Calculated properties

| Crystal | Symmetry | System | Theory | Result |
|---|---|---|---|---|
| SrNbO3 | Pnma | - | DFT (PBE) | longest Sr–neighbour distance in the first coordination sphere 3.113 angstrom |
| orthorhombic SrSnO3 | Imma, orthorhombic | -1.5% (001) biaxial strain | DFT (PBEsol) | longest Sr–neighbour distance in the first coordination sphere 2.576 angstrom; strain component in the direction normal to (001) 1.042 % |
| SrZn2N2 | P2/m | +0.8% uniaxial strain along [100] | r2SCAN meta-GGA | longest Sr–neighbour distance in the first coordination sphere 3.439 angstrom; mean transverse normal strain -0.222 % |
| orthorhombic SrPbZr2O6 | Pmm2, orthorhombic | at 5 gigapascals | DFT (PBE) | longest Sr–neighbour distance in the first coordination sphere 2.817 angstrom; ΔV/V -3.646 % |
| monoclinic Sr4ScNbO8 | C2/m, monoclinic | -0.5% uniaxial strain parallel to [010] | DFT (PBE) | longest Sr–neighbour distance in the first coordination sphere 2.994 angstrom; mean transverse normal strain 0.106 % |
| monoclinic SrC2 | - | -3% uniaxial strain parallel to [001] | DFT (PBE) | longest Sr–neighbour distance in the first coordination sphere 3.070 angstrom; mean transverse normal strain 1.261 % |
| BaSrZrHfO6 | Pmmm | at 7.5 GPa | DFT (PBEsol) | longest Sr–neighbour distance in the first coordination sphere 2.892 angstrom; ΔV/V -3.975 % |
| orthorhombic SrFePt | Imma, orthorhombic | +1.2% uniaxial strain parallel to [100] | DFT (PBEsol) | longest Sr–neighbour distance in the first coordination sphere 3.410 angstrom; mean transverse normal strain -0.391 % |
| orthorhombic ordered Ba0.5Sr0.5ZrO3 | Pmm2, orthorhombic | -2% uniaxial strain parallel to [100] | DFT (PBEsol) | longest Sr–neighbour distance in the first coordination sphere 3.199 angstrom; mean transverse normal strain 0.540 % |
| CsSrBr3 | P1 | at 1 GPa | DFT (PBE) | longest Sr–neighbour distance in the first coordination sphere 2.963 angstrom; ΔV/V -5.132 % |
| orthorhombic SrAl2TiO6 | Imm2, orthorhombic | - | DFT (PBE) | longest Sr–neighbour distance in the first coordination sphere 2.493 angstrom |
| orthorhombic SrZrO3 | Cmcm, orthorhombic | -2.25% (001) biaxial strain | DFT (PBEsol) | longest Sr–neighbour distance in the first coordination sphere 2.991 angstrom; strain component in the direction normal to (001) 1.917 % |
| orthorhombic KSrVO4 | Pnma, orthorhombic | -3% (100) biaxial strain | DFT (PBE) | longest Sr–neighbour distance in the first coordination sphere 2.743 angstrom; strain component in the direction normal to (100) 1.938 % |
| orthorhombic SrMgH4 | Cmc21, orthorhombic | at 2 gigapascals | DFT (PBE) | longest Sr–neighbour distance in the first coordination sphere 2.731 angstrom; ΔV/V -4.904 % |
| Ba2SrTi3O9 | Pm | -1.6% biaxial strain in the (001) plane | DFT (PBE) | longest Sr–neighbour distance in the first coordination sphere 3.053 angstrom; strain component in the direction normal to (001) 3.066 % |
| orthorhombic SrTiNi2Zn | Amm2, orthorhombic | -1% (001) biaxial strain | r2SCAN meta-GGA | longest Sr–neighbour distance in the first coordination sphere 3.400 angstrom; strain component in the direction normal to (001) 1.042 % |
| orthorhombic ordered Ba0.75Sr0.25SnO3 | Pmm2, orthorhombic | -1.2% uniaxial strain parallel to [100] | DFT (PBEsol) | longest Sr–neighbour distance in the first coordination sphere 3.241 angstrom; mean transverse normal strain 0.290 % |
| orthorhombic Sr2RhO2S2 | Imm2, orthorhombic | +3% (001) biaxial strain | DFT (PBE) | longest Sr–neighbour distance in the first coordination sphere 3.477 angstrom; strain component in the direction normal to (001) -1.900 % |
| orthorhombic ordered SrHf0.5Ti0.5O3 | Amm2, orthorhombic | -1.2% uniaxial strain parallel to [100] | r2SCAN meta-GGA | longest Sr–neighbour distance in the first coordination sphere 3.084 angstrom; mean transverse normal strain 0.349 % |
| orthorhombic Ba2SrHfTi2O9 | Cmmm, orthorhombic | - | r2SCAN meta-GGA | longest Sr–neighbour distance in the first coordination sphere 2.848 angstrom |